First-principles data

At the HSE06 level, V_O–Cl complex near the a-HfO2/a-In2O3 interface (5.4 Å into the amorphous HfO2 from interface 1) (remark: one site in one model; shallow levels aren't counted) shows an only stable charge state within the gap of amorphous In2O3 of 1 e.